Computed values

| Crystal | Space group | Case | Functional | Remark | Highest Γ-point phonon frequency [cm-1] |
|---|---|---|---|---|---|
| tetragonal YSi2 | - | - | optB88-vdW | without LO-TO splitting | 402 |
| Rb2TlTaSe4 | I-42m, no. 121 | - | r²SCAN | without LO-TO splitting | 272 |
| NiRu | Pm-3m, no. 221 | using the NiMn cell parameters | AM05 | without LO-TO splitting | 247 |
| LaAuSO2 | P21, no. 4 | -3.6% biaxial strain in (001), no Poisson relaxation | MACE-MPA-0 (machine-learned potential) | without LO-TO splitting | 552 |
| YOsGe3 | I4mm, no. 107 | - | rev-vdW-DF2 | without LO-TO splitting | 280 |
| CuGa3P2Se2 | P-4m2 | - | GGA-PBEsol | without LO-TO splitting | 364 |
| BaHfAs2 | P63/mmc | - | r²SCAN | without LO-TO splitting | 203 |
| MnWV4 | F-43m, no. 216 | - | r²SCAN | without LO-TO splitting | 427 |
| 1T-VSe2 | - | biaxial ε_∥ = +0.8%, (0001) plane | HSE06+D3(BJ) | without LO-TO splitting | 349 |
| RbAgSb2S4 | C2, no. 5 | using the RbKSb2S4 cell parameters | GGA-PBEsol | doubtful: a control may not isolate what it is meant to, or may not be quite as described; without LO-TO splitting | 321 |
| Y6BiO12 | R-3 | - | MACE-MPA-0 (machine-learned potential) | without LO-TO splitting | 601 |
| Fr2CdH4 | I4/mmm, no. 139 | using the Fr2MgH4 cell parameters | r²SCAN | without LO-TO splitting | 1058 |